Q: What does DFT-r2SCAN give for the MoV10 (001) surface (C2/m, #12) (5.6 Å slab)?
A: The average nearest-neighbor distance ⟨dNN⟩ is 2.426 angstrom, the slab thickness between the outermost nuclei is 4.541 angstrom and the closest atom–atom distance is 2.290 angstrom.

Q: What does DFT-PBEsol give for a (110) film of Ir2WTi3 (approx. thickness: 9 Å, orientation: {110} (parent cubic basis), substitution: Ni for outermost Ir)?
A: The average nearest-neighbor distance ⟨dNN⟩ is 2.532 angstrom, the vertical height h between the lowest and highest atoms is 6.488 angstrom and the separation between a replacement atom and the closest atom in the rest of the thin film is 2.380 angstrom.